Calculated properties

Al3Ni2 in R-3m by GGA-PBE → cell volume per atom 13.8 A^3/atom
Mo2S2SeTe in No. 156, -1.5% biaxial strain in the (0001) plane by PBE+D3(BJ) → cell parameter a 3.215 angstrom, unit-cell parameter c 12.65 angstrom, volumetric mass density 6.785 g/cc, nearest-neighbor distance averaged over all atoms 2.470 angstrom, minimum first-shell distance around Mo 2.393 angstrom, maximum first-shell Mo–neighbour separation r_max 2.703 angstrom